Calculated properties

## Ir [Fm-3m], Ar at a vacancy trap site, p(Ar) = 1 bar, vacancies in thermal equilibrium, compound formation neglected
DFT (r2SCAN) results
remark: not checked against measurements
base-10 logarithm of the solid solubility of argon at 100 °C in atoms per matrix atom: -122.1
base-10 logarithm of the solid solubility of argon at 400 °C in atoms per matrix atom: -70.6
base-10 logarithm of the solid solubility of argon at 800 °C in atoms per matrix atom: -46.7

## interstitial-type H defect near the boundary of non-crystalline HfO2 on non-crystalline In2O3, on the a-In2O3 side, 3.2 Å from interface 1, bonds: 1 O at charge +1, 1 In at charge -1
DFT (r2SCAN) results
remark: one site in one model; includes a wider rearrangement of the stack; not converged with the cell's size; the same calculation in HSE06 missed its lab check
defect effective U parameter centered on charge state 0: -5.50 eV